Computed values

Q: What does DFT (r2SCAN) give for TiTaSi$_2$ (titanium tantalum silicide) (space group No. 71)?
A: The density of states within about 0.2 eV of the Fermi level is 0.432 states/eV per atom and the mean Fermi velocity is 5.808 10⁵ m/s.

Q: What does DFT (r2SCAN) give for Na$_4$CuPdF$_8$ (sodium copper palladium fluoride) (space group No. 2) (remark: doubtful)?
A: The electron effective mass is 8.13 electron masses.

Q: What does DFT-PBE give for a thin film exposing the (010) face of YScInN$_3$ (yttrium scandium indium nitride) (about 7 Å thick (on the ordered crystal's own axes), with Al for the outermost Y)?
A: The theoretical smallest direct gap is 0.994 eV.

Task: estimate the DFT-PBEsol result for In$_3$GaTe$_2$Se$_2$(100) surface (space group No. 5) (8.1 Å film) (remark: doubtful: the cells may differ in a second way, such as a distortion that only some of them made, so their differences needn't come from the stated change).
Answer: ionization energy 4.87 eV

Task: estimate the DFT-PBEsol result for the Au-Ag-In-Bi compound AuAg$_9$InBi (space group No. 38) (remark: doubtful: the cell and its end members may not have kept one structure).
Answer: energy of mixing from AuAg9In2 and AuAg9Bi2 in the Cmmm structure 3.344 meV/atom

Task: estimate the DFT (LDA) result for VSe2 (space group P-3m1).
Answer: density of states within about 0.4 eV of the Fermi level 0.687 states/eV per atom and largest spin moment on one atom 0.000 μB

Q: What does HSE06+D3(BJ)-ATM give for the (10$\bar{1}$0) surface of AlN (aluminum nitride) (13.5 Å film)?
A: The electron affinity is 2.43 eV.
Experimentally, AlN (wurtzite, P63mc) has an electron affinity of 1.9 eV (298 K).

Task: estimate the DFT (LDA) result for Te on the I site ($\mathrm{Te_{I}}$) in a sheet of NbS$_2$I$_2$ (8.33% Te).
Answer: net spin moment of the cell 0.998 μB and largest spin moment on one atom 0.253 μB

Task: estimate the DFT-PBE result for ordered Sc$_{0.6}$Ga$_{0.4}$N (space group No. 12) (remark: doubtful: it includes the strain energy of another functional's geometry).
Answer: formation energy -1.30 eV per atom

Task: estimate the DFT-PBE result for MnP-type PdSn.
Answer: density of states within about 0.2 eV of the Fermi level 0.251 states/eV per atom

Task: estimate the vdW-DF result for HfSn$_2$SiO$_8$ (space group No. 5).
Answer: volume 19.6 Å³ per atom

Task: estimate the WC result for the (110) surface of zinc-blende SiGe (space group F-43m) (4.0 Å film, hydrogen-capped).
Answer: ionization energy 5.01 eV